First-principles data

B3LYP-D4/C-PCM with no outer waters gives aqueous-phase [Ni(HO₂)(OH)(H₂O)₄] (octahedral, triplet, ligand bound by 1 O, protonated at O; ligand, in any protonation state: peroxide) a Ni–O(ligand) distance of 2.016 Å, a Ni–OH bond length of 2.023 Å, a shortest Ni–OH2 bond length of 2.137 Å and a maximum Ni–O(water) bond length of 2.160 Å.